1:2 ordered perovskite barium magnesium niobate, point defect Li_{Mg}, at the chemical potential limit most favorable to the defect; r²SCAN with HSE06 band edges; formation energy with Fermi level in mid gap: -0.22 eV
Gd6IrO12 [R-3], neutral Gd vacancy, Gd-rich; DFT (r2SCAN); defect formation energy: 12.80 eV
SiSe (silicon monoselenide) [C2, monoclinic]; hybrid DFT (HSE06); calculated layer band gap: 0.94 eV
SrY2O4 [Pnma], neutral O vacancy, site 4c at 0.37 0.25 0.52, O-rich; DFT (r2SCAN); defect formation energy: 7.06 eV
C7H7NO6Sr [P-1, triclinic], point defect v_{C}, Wyckoff site 2i, x = 0.18, y = 0.68, z = 0.91; DD-RSH-CAM; transition level above valence band (+1/0): 2.63 eV; transition level below conduction band (+1/0): 4.10 eV
Ni3Mo2O11Te(110) [C2/m, monoclinic], terminated by O over Ni, O (out of MoO2), MoO (out of MoO2), O and O, from the bulk band edges; hybrid DFT (HSE06); electron affinity: 3.48 eV
Co21Zr2B6 [Fm-3m, cubic], neutral point defect v_{B}, B-rich conditions; DFT (r2SCAN); unrelaxed formation energy: 2.13 eV; change of net moment: 1 μB
rock salt vanadium mononitride(311), terminated by a half layer of N over V; DFT (r2SCAN); work function: 4.30 eV [measured: VN (Fm-3m): work function 3.56 eV]
BAs0.762P0.238O4 [I-4, tetragonal], random solid solution; hybrid DFT (HSE06); calculated band gap: 7.08 eV
monoclinic hafnium dioxide, (In_{Hf} + Ti_{Hf}) complex; hybrid DFT (HSE06); transition level above valence band (0/-1): 0.60 eV; transition level below conduction band (0/-1): 5.09 eV; transition level above valence band (-1/-2): 4.05 eV; transition level below conduction band (-1/-2): 1.63 eV; transition level above valence band (-2/-3): 5.49 eV; transition level below conduction band (-2/-3): 0.20 eV
CH3KO4S [P2_1/c, monoclinic]; hybrid DFT (HSE06); calculated layer band gap: 6.27 eV
chalcopyrite zinc tin nitride, point defect v_{N}; r²SCAN with HSE06 band edges; transition level below conduction band (+1/0): 0.01 eV
AgCaSb(101) [Pnma, orthorhombic], terminated by Sb over Ca; DFT (r2SCAN); work function: 2.87 eV
Cu3PS4 [Pmn21], interstitial S, in the growth that favours it most; r²SCAN with HSE06 band edges (remark: further charges may be stable); formation energy with Fermi level at valence band top (charge 0): 2.60 eV; formation energy with Fermi level at valence band top (charge -1): 4.03 eV
RbPaS3 [Pm-3m], W on Pa's site; r²SCAN+rVV10 with HSE06 band edges; emission width at 300 K (hole capture at charge -2): 0.28 eV
Ni5Y(10-11) [P6/mmm, hexagonal], terminated by YNi2 over Ni; DFT (r2SCAN); work function: 3.70 eV
GaInO3(01-12) [R-3, rhombohedral], terminated by O over O and In; DFT (r2SCAN); filled surface states above valence top: 0.34 eV; tensile surface stress averaged over directions: 1.3 N/m
NiSc2 [Fd-3m, cubic], neutral point defect v_{Ni}, Ni-rich conditions; DFT (r2SCAN); unrelaxed formation energy: 2.28 eV; change of net moment: 0.0 μB
CuPt2S4 [P2/m], interstitial H; hybrid DFT (HSE06); transition level above valence band (+1/0): 0.89 eV; transition level below conduction band (+1/0): 0.01 eV
CuSeO4·5H2O(01-1) [P-1, triclinic], terminated by H (out of SeH) over OH (out of O2H), O (out of OH), H, H (out of OH), O (out of O2H), OH, Se (out of SeH) and H; r²SCAN+rVV10; surface energy: 0.28 J/m²
AuGaI2Br2 [P1]; hybrid DFT (HSE06); calculated layer band gap: 3.95 eV
ZrCl4 [P2/c], (100) surface, ending in Cl over Cl and Zr; r²SCAN+rVV10; tensile surface stress averaged over directions: 0.0 N/m
4H-Ge [P63/mmc], (10-11) surface, ending in Ge over Ge and Ge; DFT (r2SCAN); outer atoms move out from slab middle (Ge): -0.28 Å
SnHgRb2Te4(110) [I-42m, tetragonal], terminated by a half layer of Rb over Te, from the bulk band edges; r²SCAN+rVV10; electron affinity: 2.62 eV